Computed values

According to HSE06 ΔSCF on r2SCAN+rVV10 geometries, a Cl atom (bonded to Sn of the surface) of reacted SiMe3Cl (split into C3H9Si (on O) and Cl (on Sn)) on bare rutile SnO2(110) (coverage 0.78 per nm²) (remark: its lab check passed, but had no case like this; other products may be lower) has a Cl 2p3/2 BE (vs. E_vac of the adsorbate-free surface, one-point calibration to experiment) of 204.34 eV.

According to PBEsol ΔSCF on r2SCAN+rVV10 geometries, a surface Cl atom (bonded to Ta of the adsorbate; 2.2 Å above the adsorbate-free surface's top heavy atom) beside reacted TaF5 (turned into ClF5Ta (with Cl from the slab, on Si)) on Si(100)-(2×1), with one Cl on each dimer atom (coverage 0.85 per nm²) (remark: its lab check passed, but had no case like this; other products may be lower) has a Cl 2p3/2 BE (vs. E_vac of the adsorbate-free surface, one-point calibration to experiment) of 204.47 eV.